DFT results

YMnVSi2 [I-4m2] was studied in DFT (r2SCAN) (remark: doubtful), where its elastic modulus C13 equals 59.03 GPa, its elastic modulus C33 equals 222.1 GPa, its elastic modulus C44 equals 80.81 GPa, its maximum local spin moment equals 3.182 Bohr magnetons and its Poisson's ratio from the Hill-averaged bulk and shear moduli equals 0.246.
Within DFT (PBEsol), CoPt2Cu2 [R3m] is found to have an elastic modulus C13 of 142.7 GPa, an elastic modulus C33 of 352.4 GPa, an elastic modulus C44 of 68.04 GPa, a maximum local spin moment of 1.789 Bohr magnetons, a Poisson's ratio from the Hill-averaged bulk and shear moduli of 0.323 and a speed of sound (longitudinal, polycrystalline) of 4.832 km/s.
Within DFT (PBEsol), Na3Ba3AsSb2 [P-62m] is found to have an elastic modulus C13 of 19.46 GPa, an elastic modulus C33 of 59.06 GPa, an elastic modulus C44 of 24.39 GPa, a Poisson's ratio from the Hill-averaged bulk and shear moduli of 0.230, a speed of sound (longitudinal, polycrystalline) of 3.546 km/s and a transverse wave speed cT in a polycrystalline solid of 2.100 km/s.
Within DFT (PBEsol), Mn2AlO6 [P-31m] is found to have an elastic modulus C13 of 142.8 GPa, an elastic modulus C33 of 315.6 GPa, an elastic modulus C44 of 129.6 GPa, a maximum local spin moment of 2.174 Bohr magnetons, a Poisson's ratio from the Hill-averaged bulk and shear moduli of 0.267 and a speed of sound (longitudinal, polycrystalline) of 8.909 km/s.
YbHg2 [P6/mmm] was studied in DFT (PBEsol), where its elastic modulus C13 equals 26.47 GPa, its elastic modulus C33 equals 74.77 GPa, its elastic modulus C44 equals 16.77 GPa, its Poisson's ratio from the Hill-averaged bulk and shear moduli equals 0.314, its speed of sound (longitudinal, polycrystalline) equals 2.589 km/s and its transverse wave speed cT in a polycrystalline solid equals 1.349 km/s.
Within DFT (PBEsol), Co3Ni2 [R-3m] is found to have an elastic modulus C13 of 125.0 GPa, an elastic modulus C33 of 459.2 GPa, an elastic modulus C44 of 101.2 GPa, a maximum local spin moment of 1.669 Bohr magnetons, a Poisson's ratio from the Hill-averaged bulk and shear moduli of 0.286 and a speed of sound (longitudinal, polycrystalline) of 6.477 km/s.
NaBeP [P4/nmm] was studied in DFT (PBEsol), where its elastic modulus C13 equals 25.20 GPa, its elastic modulus C33 equals 74.58 GPa, its elastic modulus C44 equals 36.36 GPa, its Poisson's ratio from the Hill-averaged bulk and shear moduli equals 0.210, its speed of sound (longitudinal, polycrystalline) equals 6.809 km/s and its transverse wave speed cT in a polycrystalline solid equals 4.124 km/s.
Hf6FeAs2 [P-62m] was studied in DFT (r2SCAN) (remark: doubtful), where its elastic modulus C13 equals 92.83 GPa and its elastic modulus C33 equals 235.6 GPa.
Mn4AlC2As [P-6m2] was studied in DFT (PBEsol), where its elastic modulus C13 equals 145.8 GPa, its elastic modulus C33 equals 335.6 GPa, its elastic modulus C44 equals 108.4 GPa, its maximum local spin moment equals 1.654 Bohr magnetons, its Poisson's ratio from the Hill-averaged bulk and shear moduli equals 0.287 and its speed of sound (longitudinal, polycrystalline) equals 7.072 km/s.
Ni7Cu2 [P-31m] was studied in DFT (PBEsol), where its elastic modulus C13 equals 125.0 GPa, its elastic modulus C33 equals 396.3 GPa, its elastic modulus C44 equals 78.98 GPa, its maximum local spin moment equals 0.551 Bohr magnetons, its Poisson's ratio from the Hill-averaged bulk and shear moduli equals 0.309 and its speed of sound (longitudinal, polycrystalline) equals 6.027 km/s.
Within DFT (PBEsol), BaRhCu2 [R3m] is found to have an elastic modulus C13 of 21.11 GPa, an elastic modulus C33 of 111.7 GPa, an elastic modulus C44 of 7.72 GPa and a Poisson's ratio from the Hill-averaged bulk and shear moduli of 0.337.
CdZn2SSe2 [I-4m2] was studied in DFT (PBEsol), where its elastic modulus C13 equals 54.44 GPa, its elastic modulus C33 equals 86.43 GPa, its elastic modulus C44 equals 31.64 GPa, its Poisson's ratio from the Hill-averaged bulk and shear moduli equals 0.334, its speed of sound (longitudinal, polycrystalline) equals 4.289 km/s and its transverse wave speed cT in a polycrystalline solid equals 2.140 km/s.